Calculated properties

Compound & System & Method & Remark & log10 of the ratio of the uptake rate on W(110) to that on SiO$_2$ at 150 °C \\
\hline
pristine W(110) compared to a-SiO$_2$ with a surface OH density of 4.1 per nm² & initial uptake of tricarbonyl(trimethylenemethane)ruthenium after the inhibitor aniline (100 Pa; a full layer wherever it stays), partial pressure of the precursor: 10 Pa & transition-state theory on optB88-vdW//r2SCAN+rVV10 (no better than guessing on published processes) & r2SCAN+rVV10 missed its lab check on sticking probabilities; first steps on ideal surfaces, not a film's selectivity; one patch of a glass that a learned potential made; the reference surface relaxed to a lower form; the slab has a lower form; this approach missed its lab check on selectivity; uptake on W(110) may be too high & 4.6 \\